First-principles data

HSE06 run on diamond cubic Si (Fd-3m), substitutional Nb (Nb_Si), net charge +1, off-centre Nb in the optimised geometry (remark: from a small supercell, whose images affect the defect strongly) finished: on-site force constant of Nb along the softest direction = 7.3 eV/Å², on-site force constant of Nb along the intermediate principal axis = 17.7 eV/Å², on-site force constant of Nb along the stiffest direction = 17.7 eV/Å²
PBEsol run on zincblende InP (F-43m), Nb substituting for In (Nb_In), uncharged, 2 unpaired e⁻ (remark: from a small supercell, whose images affect the defect strongly) finished: diagonal element of the isotropic on-site force-constant matrix of Nb = 14.1 eV/Å²